According to r²SCAN+rVV10, a surface Ta atom (bonded to 5 N, and to F and C of the adsorbate; 0.1 Å below the adsorbate-free surface's top heavy atom) beside reacted hexafluorobutadiene (split into C4F2 (on N and Ta) and 4 × F (on Ta)) on distorted cubic TaN(100) without adsorbates (areal coverage of 0.65 per square nanometer) (remark: the thin slab distorts; the surface is metastable, as it has a lower form; other products may be lower) has a d_min(Ta–N) of 2.13 Å, a max. Ta-N bond distance of 2.46 Å, a Ta–F(ads) bond length of 1.88 Å and a Ta–C(ads) bond length of 2.16 Å.